Computed values

At the WC level, ruthenium niobium oxide (RuNbO$_{4}$) (Cmmm) (in the VNbO$_{4}$ lattice) shows a magnetization M of 0.1 μ_B/atom.